Computed values

At the DFT-PBEsol level, Cs$_2$PdF$_6$ (space group Fm$\bar{3}$m) shows a calculated bandgap energy of 2.26 eV.
At the AM05 level, TaWMo$_6$ (space group Pm) (biaxial ε$_∥$ = +0.5%, (001) plane) shows a calculated bandgap energy of 0.00 eV.
According to SCAN, Mg$_2$CuCd (space group Fm$\bar{3}$m) has a calculated bandgap energy of 0.00 eV.
According to HSEsol, MgHfO3 (space group R3c) has a calculated bandgap energy of 6.72 eV.
According to DFT-PBE, ordered Cd$_{0.5}$Zn$_{0.5}$O (space group P$\bar{4}$m2) has a calculated bandgap energy of 0.00 eV.
According to DFT-PBE, Ca2PbSn5 (space group Pmmm) (+1.5% shear strain between [100] and [001]) has a calculated bandgap energy of 0.00 eV.
In experiments on TiAl (phase not stated) at ambient pressure, the band gap is 0 eV (metallic, no gap). According to DFT-PBEsol, TiAl (space group P$\bar{6}$m2) (P = 4 GPa) has a calculated bandgap energy of 0.00 eV.
According to HSE06@PBE, PdZnP4 (space group Pc) (-2% uniaxial strain along [001]) has a calculated bandgap energy of 0.94 eV.